First-principles data

GaAlBN3 [P3m1] by PET-MAD-S 1.6 (machine-learned potential) → incompressibility 230 GPa
Zr2CN [R-3m], +1.5% biaxial strain in the (0001) plane by DFT (PBE) → density of states N(E) averaged over approximately EF ± 0.2 eV 0.256 states/eV per atom, avg. Fermi velocity vF 8.023 10⁵ m/s
CaI2, free-standing 2D crystal by DFT (PBEsol) → hole eff. mass (directional harmonic avg.) 0.537 m_0
PbSnO2, sheet by DFT (PBEsol) → unit-cell edge length a 4.085 Å, cell parameter along the b axis 10.99 Å, mean distance to the closest neighbouring atom 2.209 Å, geometric thickness (center to center of the outermost atoms) 2.407 Å
Pb4SSeTe2 [Fmmm, #69] by DFT-LDA → ΔEf -0.4 eV/atom
CoFe2O4 [Fd-3m, #227], (001)-plane biaxial strain: +0.5% by LAK (remark: doubtful: the cell isn't fully relaxed) → volume per atom 11 Å³/atom
WCr2B3 [Amm2, #38] by r2SCAN meta-GGA → density of states N(E) averaged over approximately EF ± 0.4 eV 0.559 states/eV per atom
Hf2ZrMoN4 [P3m1], -2% biaxial strain in the (0001) plane by PET-OMat-S (machine-learned potential) → strain energy 10.90 meV atom⁻¹, ⟨σ∥⟩ (tension positive) -7.588 GPa
Cr4OS3Cl4 [Pmm2, #25], in the Cr4OS3Br4 lattice by DFT-LDA → calculated bandgap 0.0 eV
SrPbSn2O6 [P4/mmm, #123] by r2SCAN meta-GGA → calculated bandgap 2.2 eV
HfZrSn2O8 [P422, #89] by PET-OMat-S (machine-learned potential) (remark: without LO-TO splitting) → maximum zone-center phonon frequency (no LO-TO splitting) 704 cm-1
TiO2 [Pca2_1, #29], in the ZrO2 lattice by DFT (PBE) → lowest Γ-point phonon frequency excluding acoustic modes (imaginary reported as negative) -38.69 cm-1, ⟨ε∞⟩ 6.491, mean long-wavelength refractive index 2.548 [lab value: unstrained TiO2 (phase not stated): refractive index 2.9 (at 488 nm, 298 K); unstrained TiO2 (rutile, P42/mnm): electronic permittivity 7]